DFT results

## MoSiC₂ [R3m]
PBEsol results
lowest Γ-point phonon frequency excluding acoustic modes (imaginary reported as negative): 134.9 cm⁻¹

## CaFe₂S₄ [I4/m]
PBEsol results
lowest Γ-point phonon frequency excluding acoustic modes (imaginary reported as negative): -89.77 cm⁻¹

## ordered Sr₀.₂₅Ca₀.₇₅S [P4/mmm]
PBEsol results
lowest Γ-point phonon frequency excluding acoustic modes (imaginary reported as negative): 73.16 cm⁻¹
ε∞ (isotropic average): 5.113
long-wavelength refractive index n∞ averaged over polarisation directions: 2.261
Δn (ne − no): 0.002

## TiAgGa₂ [P4/mmm]
PBEsol results
lowest Γ-point phonon frequency excluding acoustic modes (imaginary reported as negative): 110.6 cm⁻¹

## Fe₂Pd₄CuPt [Cmmm], 12 GPa
r2SCAN results
lowest Γ-point phonon frequency excluding acoustic modes (imaginary reported as negative): 52.67 cm⁻¹

## RbKHgO₂ [I4mm]
PBEsol results
lowest Γ-point phonon frequency excluding acoustic modes (imaginary reported as negative): 64.01 cm⁻¹
lattice thermal conductivity (κxx + κyy + κzz)/3 at 300 K: 1.529 W m-1 K-1
300 K lattice thermal conductivity (LTC) transverse to the c axis: 1.345 W m-1 K-1
c-axis component of the lattice thermal conductivity tensor at 300 K: 1.896 W m-1 K-1
Tr(κL)/3 at 300 K with zero isotopic mass variance: 1.532 W m-1 K-1

## Zr₃S₄Te₂ [P3̄m1], 3 GPa
rVV10 results
lowest Γ-point phonon frequency excluding acoustic modes (imaginary reported as negative): 27.32 cm⁻¹

## BeCu₂BrCl₃ [Cm]
PBEsol results
lowest Γ-point phonon frequency excluding acoustic modes (imaginary reported as negative): 55.22 cm⁻¹

## MgV3N [Pm-3m]
PBEsol results
lowest Γ-point phonon frequency excluding acoustic modes (imaginary reported as negative): 144.6 cm⁻¹

## Co₄Ni₅ [I4/mmm]
MACE-MPA-0 (machine-learned potential) results
lowest Γ-point phonon frequency excluding acoustic modes (imaginary reported as negative): 167.9 cm⁻¹

## Ti₃Au [P4/mmm], (001) in-plane biaxial strain of +2%, no out-of-plane cell relaxation
HSE06 results
lowest Γ-point phonon frequency excluding acoustic modes (imaginary reported as negative): 93.86 cm⁻¹

## AuRhSe2 [R-3m]
PBEsol results
lowest Γ-point phonon frequency excluding acoustic modes (imaginary reported as negative): 64.79 cm⁻¹

## BaNiSn3 [I4mm], -1% biaxial strain in the (001) plane
HSE06 results
lowest Γ-point phonon frequency excluding acoustic modes (imaginary reported as negative): 75.79 cm⁻¹

## PtS (platinous sulfide) [P4₂/mmc], +2% axial strain in the [100] direction
PBEsol results
lowest Γ-point phonon frequency excluding acoustic modes (imaginary reported as negative): 106.6 cm⁻¹
lattice thermal conductivity (κxx + κyy + κzz)/3 at 300 K: 63.41 W m-1 K-1
300 K lattice thermal conductivity (LTC) transverse to the c axis: 64.27 W m-1 K-1
c-axis component of the lattice thermal conductivity tensor at 300 K: 61.70 W m-1 K-1
Tr(κL)/3 at 300 K with zero isotopic mass variance: 65.99 W m-1 K-1

## ordered AuBr₀.₅I₀.₅ [P4̄2₁m], +1% axial strain in the [110] direction
r2SCAN+D3(BJ) results
lowest Γ-point phonon frequency excluding acoustic modes (imaginary reported as negative): 19.30 cm⁻¹

## Ga4Pb [I4/m], on the lattice of Al4Pb
HSE06 results
lowest Γ-point phonon frequency excluding acoustic modes (imaginary reported as negative): 57.04 cm⁻¹

## LaYTl₂S₄ [P2/m], (001) in-plane biaxial strain of +2.4%, no out-of-plane cell relaxation
r2SCAN results
lowest Γ-point phonon frequency excluding acoustic modes (imaginary reported as negative): 20.35 cm⁻¹
ε∞ (isotropic average): 6.184
long-wavelength refractive index n∞ averaged over polarisation directions: 2.487

## spinel dimagnesium silicate, biaxial ε∥ = -2.4%, (001) plane
PBEsol results
lowest Γ-point phonon frequency excluding acoustic modes (imaginary reported as negative): 194.9 cm⁻¹
ε∞ (isotropic average): 3.095
long-wavelength refractive index n∞ averaged over polarisation directions: 1.759
Δn (ne − no): 0.018
measured: unstrained Mg2SiO4 (forsterite, Pnma): size of the birefringence 0.035 (at 589 nm); unstrained Mg2SiO4 (olivine): refractive index 1.651 (at 589 nm, mean index)

## V2RhGa [P4/mmm]
MACE-MPA-0 (machine-learned potential) results
lowest Γ-point phonon frequency excluding acoustic modes (imaginary reported as negative): 110.3 cm⁻¹

## Mg5Y [Cmmm], +1.2% shear strain between [001] and [100]
HSE12s results
lowest Γ-point phonon frequency excluding acoustic modes (imaginary reported as negative): 138.8 cm⁻¹

## Hf₂ZrGeO₈ [C222]
r2SCAN results
lowest Γ-point phonon frequency excluding acoustic modes (imaginary reported as negative): 108.8 cm⁻¹
ε∞ (isotropic average): 3.985
long-wavelength refractive index n∞ averaged over polarisation directions: 1.996

## SbAlNP [P222₁]
PET-OMAD-S (machine-learned potential) results
lowest Γ-point phonon frequency excluding acoustic modes (imaginary reported as negative): -157.1 cm⁻¹

## YHfGe [P4/nmm]
r2SCAN results
lowest Γ-point phonon frequency excluding acoustic modes (imaginary reported as negative): 106.8 cm⁻¹

## beta-HfMo2O8 [C2/c], -2% biaxial strain in the (001) plane
r2SCAN results
lowest Γ-point phonon frequency excluding acoustic modes (imaginary reported as negative): 64.06 cm⁻¹